1. reaction Cu(hfac)2* → Cu(CF3C(O)CC(CF3)O)(hfac)* + H* on Cu(111), hfac: hexafluoroacetylacetonate: RPBE//rev-vdW-DF2 (remark: the barrier may be too low, as DFT didn't follow the whole path; the reactant is unbound in this method, so this means little) Ea from the adsorbed reactant 1.64 eV
2. BH3/RuAl(110), clean surface, undissociated, 1.00 molecules/nm²: vdW-DF2 (remark: partly dissociated, with a bond stretched by over 18%) min. d(B–Ru), adsorbate B to surface Ru 2.29 Å
3. the reaction Ru(C2H5)* → Ru(CH3CH)* + H* on Ru(10-11): harmonic transition-state theory on rev-vdW-DF2 (remark: this method missed its lab check on barriers) log10 k_fwd (s⁻¹) at 200 °C 6.9, log10 k_fwd (s⁻¹) at 300 °C 7.8, log10 k_fwd (s⁻¹) at 400 °C 8.4, common logarithm of the rate constant of the back reaction in s⁻¹ per site, at 300 °C and unit coverages 6.0
4. CH2CCC* dissociation to CH2C* + C2* on Si-precovered NiSi(111) (Ni/Si termination, 13.0 Si adatoms nm⁻²), cell cross-section 1.16 nm^2: r²SCAN+rVV10//rev-vdW-DF2 (remark: the same calculation in rev-vdW-DF2 missed its lab check on clean surfaces' barriers; the clean surface was searched harder than the layer) change in transition-state energy from the clean surface, with both energies relative to the gas 0.79 eV
5. oxygen vacancy in amorphous In–Ga–Zn–O (In:Ga:Zn = 4:2:3), N = 168 atoms, sample 2, EF − E_CBM = 0, with respect to ½O2: HSE06 (remark: a learned potential made the glass; not checked against measurements) formation energy at the most stable site in charge state +2 1.77 eV, formation energy at the most stable site in charge state 0 2.01 eV
6. GaAs [F-43m], Sn on As's site at the antiphase boundary on (110), after sliding sideways from the ideal structure, charge -1: HSE06 on r²SCAN geometries (VASP) (remark: not checked against measurements; the reference site may not be converged) E_seg at the site nearest the fault plane, negative for binding -0.543 eV
7. bixbyite In2O3, Cu_In center, charge 0, spin 1, on the In site with 6 O at a mean 2.18 Å, about S6 symmetry, nucleus: In with 6 O at 2.18 to 2.19 Å, 5.07 Å from the atom with the most spin, mean of 6 alike: PBEsol on HSE06 geometries ¹¹⁵In nuclear quadrupole coupling constant 149 MHz, local spin population from Voronoi analysis 0.000 electrons
8. low-density amorphous InGaZnO4 (mass density 5.53 g/cm³) containing an O_i defect, at a site where it rests at charge 0 as a peroxide ion, with O bonded to Zn at 2.05 Å, Zn at 2.05 Å, Zn at 2.35 Å, and O bonded to Zn at 2.14 Å, In at 2.20 Å, In at 2.26 Å, Fermi level at the conduction band minimum, against ½O2: DD-PBE0 (remark: a learned potential made the glass; not checked against measurements, and a related check on crystals missed; a single hole may be bound too weakly; one site in one model) formation energy in charge state -1 -0.19 eV
9. Si-I, Nb_i center, most stable configuration of each charge state: DD-r²SCAN elastic dipole P at charge -1, Fermi level at the valence band maximum, with Pij = P δij (positive for expansion of the host) 3.1 eV
10. the reaction Rh(EtCp)* + H* → Rh* + EtCpH* on Rh(111), EtCpH: 1-ethylcyclopentadiene: RPBE//rev-vdW-DF2 (remark: this method puts whole depositions too far uphill) ΔE of reaction with adsorbates at infinite separation 1.41 eV
11. O vacancy with extra NH, near the a-HfO2/a-In2O3 interface, distance from interface 1 into the amorphous In2O3: 0.6 Å: HISS (remark: one site in one model; a metastable level in HSE06; the passivant doesn't stay bonded at the defect; includes a wider rearrangement of the stack; the same calculation in HSE06 missed its lab check) thermodynamic transition level ε(+3/+2) relative to the valence band maximum of amorphous In2O3 1.67 eV
12. the reaction Al(CH3CH(CH3)O)Cl2* → AlCl2* + CH3CH(CH3)O* on Al-terminated γ-TiAl(110): harmonic transition-state theory on optB88-vdW//rev-vdW-DF2 (remark: the same calculation in rev-vdW-DF2 missed its lab check on barriers) log10 k_fwd (s⁻¹) at 200 °C 4.1, log10 k_fwd (s⁻¹) at 300 °C 5.7, log10 k_fwd (s⁻¹) at 400 °C 6.8, common logarithm of the rate constant of the back reaction in s⁻¹ per site, at 300 °C and unit coverages 9.0, common logarithm of the reaction probability per molecule striking the surface from the gas at 300 °C 0.0